r²SCAN predicts that CsPbVO4 in P21/m has a distance to the next valence band of 0.00 eV. r2SCAN+rVV10 predicts that C13H16BF2NO3 in P1 has a distance to the next valence band of 0.09 eV. r2SCAN+rVV10 predicts that CsRbInCl3 in #12 has a distance to the next valence band of 1.75 eV. r2SCAN+rVV10 predicts that BaB2Te2S6 in #2 has a distance to the next valence band of 0.28 eV.